DFT results

A sheet of CaS2O6 [R3] (1 layer) was studied in HSE06+D3, where its mean nearest-neighbour (NN) spacing equals 1.546 Å, its vertical distance between the top and bottom atoms equals 2.821 Å and its lattice constant a equals 5.638 Å.

The (001) surface of RuNi5 [Pmmn] (10.0 Å film) was studied in HISS (remark: doubtful: it includes the strain energy of another functional's geometry), where its surface formation energy equals 1.79 J m⁻².

Within r²SCAN, the (010) surface of Ti2NbAl3 [Cmmm] (11.9 Å film) is found to have an electronic density of states near the Fermi level (within about 0.2 eV) of 0.689 states/eV per atom.

Al$_{4}$Rh$_{3}$Ru [Pmmm, no. 47] was studied in MS0, where its electronic density of states near the Fermi level (within about 0.4 eV) equals 0.168 states/eV per atom.